First-principles data

crystal, space group, case, theory, calculated E_g [eV]
MoRuAl4(100), "Cmmm, orthorhombic", slab thickness = 6.8 Å, vdW-DF-C09, 0.00